DFT results

1. Ir(111)-(2×2) with 0.25 ML of O in fcc sites, Cl atom (bonded to Sn; one of 2 alike) of intact adsorbed SnCl4, adsorbate coverage of 0.98 per nm²: r²SCAN ΔSCF on r²SCAN+rVV10 geometries (remark: not checked against measurements; at best metastable, as a reacted form is lower) BE(Cl 2p3/2) + Φ(adsorbate-free surface) − BE(Cl 2p3/2, Cl bonded to Sn in SnCl4 gas) -2.82 eV, Cl 2p3/2 BE shift, initial-state part (adsorbate-free surface WF added, reference: Cl bonded to Sn in gas-phase SnCl4) -0.84 eV, electronic relaxation part of the work-function-corrected chlorine 2p3/2 XPS shift vs. Cl attached to Sn in SnCl4 vapour (Φ of the adsorbate-free surface added) -1.98 eV